Task: estimate the r²SCAN result for the Ba-Ir-Cd compound Ba13Ir2Cd4 (Immm).
Answer: maximum magnetic moment on an individual atom 0.23 μB, volume magnetization μ_0M 0.04 T and energy gain of the FM state over the most stable alternative spin configuration 295 meV per magnetic atom

Q: What does a study of an altermagnet's splitting in HSE06 (with r2SCAN+rVV10's k-mesh correction) give for CoNiO5P (C2/c) (remark: from a coarse k-mesh)?
A: The HSE06 mean altermagnetic band splitting is 0.072 eV.

Task: estimate the r2SCAN+U result for Fe5O(OH)3F6 (P1).
Answer: ρ 4.03 g/cc and energy relative to competing phases 45 meV/atom

Task: estimate the r2SCAN+U result for the calcium tin oxide Ca4SnO6 (R-3c).
Answer: heat of formation -2.9 eV atom⁻¹

Task: estimate the r2SCAN+U result for Cr3O7Si2 (P-3m1).
Answer: heat of formation -2.4 eV atom⁻¹

Q: What does r²SCAN give for TaPd6In (P4/mmm)?
A: The heat of formation is -0.5 eV atom⁻¹.

Task: estimate the r²SCAN result for the Ti-Bi compound Ti3Bi (Cmcm).
Answer: heat of formation -0.2 eV atom⁻¹

Q: What does HSE06 give for the thallium copper bromide TlCu2Br3 (Cmcm)?
A: The calculated E_g (direct) is 3.31 eV.

Q: What does r2SCAN+U give for the barium lanthanum nickel oxide BaLa2NiO5 (Immm)?
A: The maximum magnetic moment on an individual atom is 1.63 μB, the volume magnetization μ_0M is 0.00 T and the energy gain of the FM state over the most stable alternative spin configuration is -51 meV per magnetic atom.

Task: estimate the r2SCAN+rVV10 result for the calcium zinc nitride CaZn2N2 (P-3m1).
Answer: heat of formation -0.6 eV atom⁻¹

Q: What does r²SCAN give for the Ru-Pd-Be compound RuPd2Be2 (I4/mmm)?
A: The bulk modulus K is 194 GPa.

Task: estimate the r2SCAN+rVV10 result for the potassium lithium chromium iodide K2LiCrI6 (C2/m).
Answer: cell volume per atom 34 Å³/atom

Q: What does r2SCAN+U+rVV10 give for the rubidium vanadium bromide Rb2VBr4 (I4/mmm)?
A: The net magnetic moment μ is 0.0 Bohr magnetons per atom.

Q: What does r²SCAN give for the lanthanum yttrium boride LaYB4 (P6/mmm)?
A: The ρ is 5.76 g/cc, the energy relative to competing phases is 140 meV/atom, the crystal binding energy relative to isolated atoms is 5.91 eV atom⁻¹ and the DOS(E_F) is 0.48 per eV per atom.

Q: What does r2SCAN+rVV10 give for the gadolinium bismuth oxide GdBi3O6 (P2/c)?
A: The cell volume per atom is 17 Å³/atom.

Task: estimate the r²SCAN result for RbAgZn2Se3 (P42/mmc).
Answer: ρ 5.00 g/cc, energy relative to competing phases 100 meV/atom and crystal binding energy relative to isolated atoms 2.78 eV atom⁻¹

Task: estimate the r²SCAN result for BaB2O4 (barium borate) (P212121).
Answer: heat of formation -2.9 eV atom⁻¹

Q: What does r2SCAN+U give for the lithium vanadium oxide LiVO2 (I41/amd)?
A: The spin polarisation of the current along its most favourable direction is 0.0 %, the max. AM spin splitting is 0.00 eV, the average altermagnetic spin splitting is 0.000 eV and the energy gain of the most stable altermagnetic configuration over the lowest non-altermagnetic one is -3.9 meV per magnetic atom.

Task: estimate the r²SCAN result for the sodium aluminum arsenide Na3AlAs2 (Ibam).
Answer: clamped-ion permittivity ε_∞ computed with the r2SCAN functional 6.47

Task: estimate the r2SCAN+rVV10 result for Br2P4Si4Zn (P-3m1).
Answer: net magnetic moment μ 0.0 Bohr magnetons per atom

Task: estimate the r²SCAN result for PdAuF5 (P-1).
Answer: heat of formation -1.3 eV atom⁻¹

Q: What does LDA give for KCaO6(O2) (I-4c2) (compare: mixture)?
A: The volume in the local-density approximation is 15.73 Å³/atom, the formation energy in the local density approximation is -1.011 eV atom⁻¹ and the maximum atomic moment m_max within the LDA is 0.26 μB.

Q: What does PBEsol give for the strontium technetium nitride Sr3TcN3 (P63/m)?
A: The cell volume per atom is 19 Å³/atom.

Q: What does r²SCAN give for MgZrIn3 (P4/mmm)?
A: The net magnetic moment μ is 0.0 Bohr magnetons per atom.

Task: estimate the PBE result for the strontium calcium bromide SrCa2Br6 (P-31m).
Answer: net magnetic moment μ 0.0 Bohr magnetons per atom

Q: What does r²SCAN give for spinel CrGeLiO4 (Imma)?
A: The ρ is 4.70 g/cc, the energy relative to competing phases is -30 meV/atom and the crystal binding energy relative to isolated atoms is 5.10 eV atom⁻¹.
In experiments on CrGeLiO4 (spinel, Fd-3m), the density is 4.72 g/cm³ (X-ray density).

Task: estimate the PBEsol+DMFT at 600 K with a fixed double counting result for MgMn6Ga4Sn2 (P6/mmm) (double counting: fixed, kelvin: 600).
Answer: minimum of the magnetic-ion character at the VBM and at the CBM (DMFT, 0 if gapless or if the gap is set by a wide band) 0.0 %

Task: estimate the r²SCAN result for AsNaTe2 (Cc).
Answer: ρ 4.47 g/cc, energy relative to competing phases 17 meV/atom and crystal binding energy relative to isolated atoms 2.56 eV atom⁻¹

Q: What does PBEsol+DMFT at 600 K with a fixed double counting, paramagnetic give for Hg2Pd3VS6 (P-3m1) (double counting: fixed, kelvin: 600)?
A: The band gap of the paramagnetic state from DMFT is 0.0 eV, the mass renormalisation factor within DMFT is 3.6, the Sommerfeld coefficient γ per formula unit from DMFT is 61.7 mJ/(mol K²), the DMFT long-time local moment along one axis in the paramagnetic state, maximum over sites is 2.0 μB and the largest instantaneous local magnetic moment along one axis from DMFT is 2.42 μB.

Q: What does PBE give for CsScTe2 (P63/mmc)?
A: The net magnetic moment μ is 0.0 Bohr magnetons per atom.

Task: estimate the r²SCAN result for the lithium calcium iridium boride LiCaIr4B4 (F222).
Answer: net magnetic moment μ 0.0 Bohr magnetons per atom

Task: estimate the r²SCAN result for Nb3Ni3SiB2 (P-62m).
Answer: ρ 7.87 g/cc, energy relative to competing phases 100 meV/atom, crystal binding energy relative to isolated atoms 6.17 eV atom⁻¹ and DOS(E_F) 0.35 per eV per atom